Calculated properties

## KNaMgTe2 [I-4m2, tetragonal]
HSE results
volume: 34.2 Å3/atom

## Mo3SSe3Te2 [P3m1]
LDA results
volume: 20.5 Å3/atom

## InB3AsSb3 [P3m1, trigonal]
r2SCAN+SOC results
volume: 21.0 Å3/atom

## NaGeAs [R3m]
LDA results
volume: 22.8 Å3/atom

## CsRbMg2Bi2 [P4mm, tetragonal]
LDA results
volume: 34.7 Å3/atom

## MgSn2HgTe4 [P2/m, monoclinic]
r²SCAN results
volume: 29.9 Å3/atom

## Li2AgAuSnS4 [I222, orthorhombic]
r²SCAN results
volume: 21.9 Å3/atom

## RuPt4 [I4/m, tetragonal]
MACE-MPA-0 (machine-learned potential) results
volume: 15.2 Å3/atom